Within DFT-r2SCAN, tetragonal Ti4Pt2C3 (space group P4/mmm) is found to have a volume per atom of 12.1 Å3/atom.

Within r²SCAN+U+rVV10, Cu2Ge3O8 (space group C2/m) is found to have a volume per atom of 10.6 Å3/atom.

monoclinic CuVMo3S8 (space group P2_1/c) was studied in DFT-r2SCAN, where its volume per atom equals 17.7 Å3/atom.

Within r²SCAN+rVV10, tetragonal NaLi10Ca4NbSi4S20 (space group I-42m) is found to have a volume per atom of 19.6 Å3/atom.

Within r²SCAN+rVV10, monoclinic BaAg3Sb2 (space group C2/m) is found to have a volume per atom of 25.6 Å3/atom.

Ti3Ru6AlSi2 (space group Immm) was studied in DFT-r2SCAN, where its volume per atom equals 13.4 Å3/atom.

Within DFT-r2SCAN, TiBe2C2 (space group P-3m1) is found to have a volume per atom of 8.1 Å3/atom.

Within DFT-r2SCAN, cubic Mg4Rh6PtAs6 (space group Im-3m) is found to have a volume per atom of 15.8 Å3/atom.

Within DFT-r2SCAN, triclinic Ti14Nb5O4N17 (space group P-1) is found to have a volume per atom of 10.2 Å3/atom.

tetragonal BaAg2SiS4 (space group I-42m) was studied in r²SCAN+rVV10, where its volume per atom equals 22.6 Å3/atom.

FeTi11O24 (space group Immm) was studied in r²SCAN+U, where its volume per atom equals 10.4 Å3/atom.

orthorhombic MgSnS2 (space group Pnma) was studied in HSE06+D3, where its volume per atom equals 22.5 Å3/atom.

Within r²SCAN+rVV10, Pd8GeTe (space group P-4) is found to have a volume per atom of 16.0 Å3/atom.

Within DFT-r2SCAN, rhombohedral Os3Ir2ZnSi4 (space group R-3m) is found to have a volume per atom of 12.8 Å3/atom.

Within DFT-r2SCAN, TcBe3 (space group P63/mmc) is found to have a volume per atom of 9.5 Å3/atom.

orthorhombic TaNiPt (space group Pmmn) was studied in DFT-r2SCAN, where its volume per atom equals 14.5 Å3/atom.